First-principles data

gaseous BH3(thf)⁺, doublet, cation of: trihydrido(tetrahydrofuran)boron
functional: ωB97X-D3(BJ)
B partial atomic charge (Hirshfeld): 0.16 e
lowest Hirshfeld charge on a terminal H atom bonded to the central B: -0.02 e
maximum partial charge (Hirshfeld) of any monatomic H ligand on the central B: 0.09 e
Hirshfeld charge on the tetrahydrofuran ligand: 0.69 e
Hirshfeld spin population ρ<sub>spin</sub>(B): 0.37
minimum Hirshfeld spin population on a terminal H atom bonded to the central B: 0.01

gaseous BCl2, name: boron dichloride
functional: ωB97X-D3(BJ)
B partial atomic charge (Hirshfeld): 0.08 e
net charge on each Cl atom from Hirshfeld population analysis: -0.04 e
Hirshfeld spin population ρ<sub>spin</sub>(B): 0.74
integrated spin density on each Cl atom (Hirshfeld partitioning): 0.13

gaseous BFCl2⁻, doublet, anion of: dichlorofluoroborane
functional: ωB97X-D3(BJ)
B partial atomic charge (Hirshfeld): -0.11 e
F partial atomic charge (Hirshfeld): -0.25 e
net charge on each Cl atom from Hirshfeld population analysis: -0.32 e
Hirshfeld spin population ρ<sub>spin</sub>(B): 0.70
Hirshfeld spin population ρ<sub>spin</sub>(F): 0.08
integrated spin density on each Cl atom (Hirshfeld partitioning): 0.11

gaseous BH2(NH2), name: aminoborane
functional: ωB97X-D3(BJ)
B partial atomic charge (Hirshfeld): 0.12 e
Hirshfeld charge per terminal H on the central B atom: -0.07 e
Hirshfeld charge of the amido ligand: 0.01 e